Simulation summary

crystal, symmetry, theory, remark, result, experiment
Cs2NaAuCl6, I4/mmm, GGA-PBE, doubtful, hole mass (harmonic mean over directions) 2.352 m_e, -
BaAl2ZrO6, "P4/mmm, tetragonal", GGA-PBE, -, hole mass (harmonic mean over directions) 0.811 m_e, -
wurtzite AlN, P63mc, GGA-PBEsol, -, hole mass (harmonic mean over directions) 0.679 m_e; shear modulus (Hill average) 120.3 GPa; Young's modulus (Hill average) 300.8 GPa; elastic constant C11 380.4 GPa; elastic constant C12 135.7 GPa, "shear modulus 127 GPa (typical polycrystalline ceramic, density 3.23 g/cm3), Young's modulus 310 GPa (hexagonal), C11 410 GPa, C12 149 GPa"
ordered Mg0.6Zn0.4S, "I4/mmm, tetragonal", r²SCAN, doubtful, hole mass (harmonic mean over directions) 0.672 m_e, -